Crystal; System; Method; Remark; Total electron impact ionisation cross-section at 10 eV [Å²]; Total electron impact ionisation cross-section at 12 eV [Å²]; Total electron impact ionisation cross-section at 15 eV [Å²]; Total electron impact ionisation cross-section at 20 eV [Å²]; Total electron impact ionisation cross-section at 30 eV [Å²]; Total electron impact ionisation cross-section at 50 eV [Å²]
gaseous SbHMe2; name: hydridodimethylantimony; binary-encounter-Bethe (BEB) theory on Hartree-Fock orbitals with an ωB97M-V threshold; not checked against measurements; 0.357; 1.01; 2.36; 5.03; 8.52; 10.9
gaseous Ir(SiH3); name: (silyl)iridium; binary-encounter-Bethe (BEB) theory on Hartree-Fock orbitals with an ωB97M-V threshold; "not checked against measurements; Hartree-Fock's electronic state may differ from DFT's"; 0.214; 1.02; 2.96; 5.75; 9.12; 11.2
gaseous SCl2; name: sulfur dichloride; binary-encounter-Bethe (BEB) theory on Hartree-Fock orbitals with an ωB97M-V threshold; not checked against measurements; 0.0739; 0.426; 1.34; 3.61; 6.67; 9.08
gaseous PH2(NCO); name: (isocyanato)phosphine; binary-encounter-Bethe (BEB) theory on Hartree-Fock orbitals with an ωB97M-V threshold; not checked against measurements; 0.0126; 0.320; 0.997; 2.47; 5.02; 7.26
gaseous AlH2(hmds); name: (bis(trimethylsilyl)amido)dihydridoaluminium; binary-encounter-Bethe (BEB) theory on Hartree-Fock orbitals with an ωB97M-V threshold; not checked against measurements; 0.187; 0.727; 3.10; 10.0; 19.7; 27.3
gaseous MoO2I2; name: diiododioxomolybdenum; binary-encounter-Bethe (BEB) theory on Hartree-Fock orbitals with an ωB97M-V threshold; "not checked against measurements; Hartree-Fock's electronic state may differ from DFT's"; 0.00749; 0.689; 2.83; 6.48; 11.2; 14.6
gaseous PMe3; name: trimethylphosphine; binary-encounter-Bethe (BEB) theory on Hartree-Fock orbitals with an ωB97M-V threshold; not checked against measurements; 0.384; 0.884; 1.98; 4.82; 8.90; 12.1
gaseous HfI4; name: hafnium tetraiodide; binary-encounter-Bethe (BEB) theory on Hartree-Fock orbitals with an ωB97M-V threshold; "not checked against measurements; Hartree-Fock's electronic state may differ from DFT's"; 0.289; 2.08; 7.16; 13.7; 20.5; 24.1
gaseous MgH(OEt); name: ethoxohydridomagnesium; binary-encounter-Bethe (BEB) theory on Hartree-Fock orbitals with an ωB97M-V threshold; not checked against measurements; 0.232; 1.11; 2.41; 4.83; 8.11; 10.6
gaseous Sn(O)Me2; name: dimethyloxotin; binary-encounter-Bethe (BEB) theory on Hartree-Fock orbitals with an ωB97M-V threshold; not checked against measurements; 0.444; 1.10; 2.32; 4.84; 8.44; 11.3
gaseous Ga(SH)3; name: tris(sulfanyl)gallium; binary-encounter-Bethe (BEB) theory on Hartree-Fock orbitals with an ωB97M-V threshold; not checked against measurements; 0.0175; 0.875; 2.99; 6.60; 10.9; 14.0
gaseous Ge(O)H; name: hydridooxogermanium; binary-encounter-Bethe (BEB) theory on Hartree-Fock orbitals with an ωB97M-V threshold; "not checked against measurements; its ionization threshold is unsure"; 0.0288; 0.413; 0.993; 2.09; 3.62; 4.73